{"formula": "SrCaAu2As2", "sg": "Pnnm", "xc": "r2SCAN, intrinsic part, bands filled at 300 K", "spin Hall conductivity σ_SH from the r2SCAN meta-GGA [ħ/e S/cm]": 125, "unconventional spin Hall conductivity (r²SCAN, spin polarisation along the spin flow) [ħ/e S/cm]": 171}